DFT results

one Br atom on free-standing monolayer h-BN with a four-atom hole (one N and its three neighbours) was studied in RPBE-D3(0) on r2SCAN+rVV10 geometries (remark: barely checked against measurements; bonds of the sheet break open), where its energy relative to ½ Br2 (at its deepest site) equals -0.53 eV and its energy relative to an adatom on the pristine sheet (at its deepest site) equals -1.16 eV.